First-principles data

Calculations on Pd4Te (P-421c) with vdW-DF2 yield a density of electronic states g(E) within roughly 0.2 eV on either side of the Fermi level of 0.415 states/eV per atom.